r2SCAN run on TaPd (space group P4/nmm, #129), -1% strain applied along the [100] axis finished: electronic DOS in a window of about ±0.2 eV centered on the Fermi energy = 0.507 states/eV per atom, Fermi-surface average of vF = 4.761 10⁵ m/s, strain-induced change in total energy = 0.558 meV atom⁻¹, σ (uniaxial, tension positive) = -1.069 GPa
HSE06 run on AcCd2BiO6 (space group R3, #146), 62% unlike-species pairs, R3 ordering finished: computed band gap Eg = 2.04 eV
r2SCAN run on HfMoSn2S8 (space group C2/m, #12), (001) biaxial strain, ε = +0.8% finished: mean atomic volume = 23.3 Å^3/atom
r2SCAN run on Sr2BiNbO6 (space group C2/m, #12) finished: direction-averaged hole mass mh (harmonic mean) = 0.460 m_0
PBEsol run on TaMoC2 (space group P-6m2, #187) finished: computed band gap Eg = 0.00 eV
vdW-DF2 run on Y2Pt3PdAl2 (space group P3m1), -0.5% uniaxial strain along [0001] finished: mean atomic volume = 20.3 Å^3/atom
SG4 run on Pt5Sn2 (space group P4/mmm, #123), +1% strain applied along the [110] axis finished: mean atomic volume = 17.3 Å^3/atom
EAM (force field) run on Ta2Mo5Co (space group Pmmm, #47) finished: lowest zone-center optical phonon frequency (negative if imaginary) = 81.91 1/cm